{"formula": "CH2CH2I on the (111) surface of iridium", "xc": "rev-vdW-DF2", "remark": "this method missed its lab check", "energy of formation from CH4(g), HI(g) and H2(g) [eV]": 0.41}
{"formula": "Ta(C2H4)F4/Al3Ta(110) (Al-terminated)", "xc": "RPBE//rev-vdW-DF2", "remark": "the same calculation in rev-vdW-DF2 missed its lab check; some starts fell apart, so it may be short-lived", "energy of formation from Ta(s), CH4(g), HF(g) and H2(g) [eV]": -3.01}